Calculated properties

| Formula | Space group | Case | Theory | Remark | Result |
|---|---|---|---|---|---|
| Ag1 Ba1 Sb1 Se3 | P2₁/m | - | PET-OMat-S+D3(BJ) (machine-learned potential) | - | formation energy -0.83 eV per atom |
| Ga4AlN2As3 | R3m | (11-20) surface, 3.7 Å film | HISS | - | electron affinity 3.24 eV |
| Au2 In1 Mg7 | I4/mmm | neutral missing Mg atom (2-fold site), supercell size: 50 atoms | PBEsol | doubtful: a label or description may not fit the structure that was computed | density of states within about 0.4 eV of the Fermi level 0.380 states/eV per atom |
| Cl2 I2 Mg1 Rb2 | I4/mmm | (100) surface plane, film 5.1 angstroms in thickness | r²SCAN+rVV10 | - | electron affinity 1.65 eV |
| La2ZnVO6 | R-3 | (11-20) surface, 5.6 Å film | PBEsol | - | surface energy 0.82 J/m² |
| Bi1 Te4 Tl5 | C2/m | (110) surface plane, film 8.8 angstroms in thickness | PBEsol | - | surface energy 0.26 J/m² |
| In1 Mg1 N1 Sc2 | P4/mmm | C-on-N substitution, site fraction 1/8 | r2SCAN | - | density of states within about 0.4 eV of the Fermi level 0.263 states/eV per atom |
| In1 Li2 Mg1 | Fm3̄m | - | PBEsol | - | density of states within about 0.4 eV of the Fermi level 0.294 states/eV per atom |
| Bi1 Cl6 Cs1 Mn1 | P312 | neutral native Bi interstitial, 27-atom cell, μ_i = μ_i(pure element) | r2SCAN | doubtful: it includes the strain energy of another functional's geometry | formation energy 1.76 eV |
| Hf2 Pt2 S3 Se5 | Cm | atomically thin sheet, 1 monolayer | HSE06+D3 | - | cleavage energy 0.28 J/m² |
| Ca3 O5 S1 | Imm2 | - | PBEsol | - | mean electronic relative permittivity 3.907; long-wavelength refractive index (mean over directions) 1.977 |
| Ca1 Co2 Ga3 | Cmcm | Ge-on-Ga substitution (9-fold site), site fraction 1/12 | HSE06 | - | density of states within about 0.4 eV of the Fermi level 0.377 states/eV per atom |